Calculated properties

According to r2SCAN+rVV10, the (1 1 0) Rb2AgAs surface [#63] has a surface energy of 0.4 J/m².
According to r2SCAN+rVV10, the (110) surface of CdIn2GeAs4 [I-42m] has a surface energy of 0.7 J/m².